Calculated properties

At the r2SCAN+D3(BJ) level, AlSnSe3 (P-31m) shows a lowest optical phonon at the zone centre (negative if imaginary) of 42.46 cm⁻¹.
According to r²SCAN, half-Heusler LuNiSb (at 8 gigapascals) has a calculated band gap of 0.34 eV.
According to PBEsol, SrCu2Te2 (P-3m1) (remark: doubtful) has a static permittivity of 15.9.
At the Tersoff (force field) level, GaN (ε = +2.4% along [11-20], all other strain components zero) shows an energy relative to the unstrained cell of 6.953 meV/atom and a uniaxial stress, positive in tension of 8.028 GPa.
At the LDA level, ReNCl4 (I4) (at 6 gigapascals) shows a volume of 17.7 Å³/atom.
At the r2SCAN+D3(BJ) level, Ga3AlPAs3 (Pmm2) (-0.75% uniaxial strain along [010]) shows a calculated band gap of 1.46 eV.
At the PBEsol level, KRbAl2Se4 (Pm) shows a lowest optical phonon at the zone centre (negative if imaginary) of 22.19 cm⁻¹, a mean electronic relative permittivity of 3.744 and a long-wavelength refractive index (mean over directions) of 1.935.
At the GFN1-xTB (tight binding) level, AlB5N6 (P3m1) (at 5 gigapascals) shows a volume of 6.7 Å³/atom.
According to PET-OMat-S (machine-learned potential), rocksalt CdO (ε_[001] = -2.4%, uniaxial) has an energy relative to the unstrained cell of 2.928 meV/atom and a uniaxial stress, positive in tension of -2.910 GPa.
At the PBEsol level, AlTiSiN (P63mc) (remark: without LO-TO splitting) shows a top optical phonon of 540 cm-1.
According to PBEsol, ordered RbAuSe0.75S0.25 (Imm2) has a volume of 31.3 Å³/atom.
At the GFN1-xTB (tight binding) level, GeSn2Si (Cm) shows a highest zone-centre vibration of the computed cell of 389.7 cm⁻¹ and an energy of mixing from GeSi3 and GeSn3 in the Cmme structure of 35.35 meV/atom.